* Zn5S4Se [Cm], (010) surface, 7.7 Å film: Stillinger-Weber (force field) specific surface energy 1.12 J m-2
* Ga5 In1 P6 [#8], neutral P vacancy defect (site 4 of 4), periodic cell with 36 atoms: PBEsol average nearest-neighbor outward relaxation at the defect site -0.140 Å, maximum host-atom displacement 0.490 Å